Calculated properties

compound  symmetry  system  method  remark  result
Ta2MoCo9  P4/mmm  Cu substituting for Co (site 3 of 4), 1 in 36  DFT (PBEsol)  -  density of states within about 0.4 eV of the Fermi level 0.934 states/eV per atom
Mn$_6$Co$_2$Al$_7$Ge  I4mm, No. 107  middle pair  r2SCAN meta-GGA  -  density of states within about 0.4 eV of the Fermi level 0.446 states/eV per atom; spin polarisation near the Fermi level -25.31 %; net spin moment of the cell 31.77 μB; largest spin moment on one atom 2.983 μB
ZrCuGeAs  P4/nmm, No. 129  -  MS0  -  density of states within about 0.4 eV of the Fermi level 0.187 states/eV per atom
B2 PdCu  -  hafnium on the copper site, 25% Hf  r2SCAN meta-GGA  doubtful: the average over energy may be far from the value at the Fermi level itself, and can even change the other way  density of states within about 0.4 eV of the Fermi level 0.372 states/eV per atom
α-molybdenum diboride  P6/mmm, No. 191  selenium on the boron site, 6.25% Se  MS1  -  density of states within about 0.4 eV of the Fermi level 0.277 states/eV per atom
FeCoPtNi$_5$  P4/mmm, No. 123  neutral nickel vacancy (next to 4 Fe and 8 Ni), 32-atom cell  N12  -  density of states within about 0.4 eV of the Fermi level 1.192 states/eV per atom; spin polarisation near the Fermi level -52.00 %; net spin moment of the cell 29.66 μB; largest spin moment on one atom 2.753 μB
BaScO$_3$  Pm$\bar{3}$m, No. 221  -  TM  -  density of states within about 0.4 eV of the Fermi level 1.010 states/eV per atom
Ca$_2$CoNiO$_2$  I$\bar{4}$2m, No. 121  -  TM  -  density of states within about 0.4 eV of the Fermi level 0.437 states/eV per atom; spin polarisation near the Fermi level -80.89 %; largest spin moment on one atom 1.027 μB
HfZr$_2$TiN$_4$  P3m1, No. 156  ruthenium on the zirconium site (site 2 of 2), 1 in 8  DFT (PBEsol)  -  density of states within about 0.4 eV of the Fermi level 0.317 states/eV per atom
SrPdAuAsBi  P4/nmm, No. 129  -  HSEsol  -  density of states within about 0.4 eV of the Fermi level 0.339 states/eV per atom
HfTiAl4  F-43m  neutral Ti-on-Hf antisite, 48-atom cell  AM05  -  density of states within about 0.4 eV of the Fermi level 0.455 states/eV per atom
La3Pt2CuIn3  P31m  -  HISS  -  density of states within about 0.4 eV of the Fermi level 0.411 states/eV per atom
cubic BaFeO3  Pm-3m  Ge substituting for Fe, 1 in 7  DFT (PBEsol)  -  density of states within about 0.4 eV of the Fermi level 0.220 states/eV per atom; spin polarisation near the Fermi level -19.63 %; net spin moment of the cell 21.76 μB
Pt$_3$Al  I4/mcm, No. 140  -  rVV10  -  density of states within about 0.4 eV of the Fermi level 0.519 states/eV per atom
MgY$_2$S$_3$  P$\bar{3}$m1, No. 164  neutral yttrium interstitial, 24-atom cell  HSE06 hybrid DFT  -  density of states within about 0.4 eV of the Fermi level 0.316 states/eV per atom
Hf$_3$Pt$_2$NiAl$_3$  P31m, No. 157  neutral nickel-on-platinum antisite, 27-atom cell  DFT (PBEsol)  -  density of states within about 0.4 eV of the Fermi level 0.388 states/eV per atom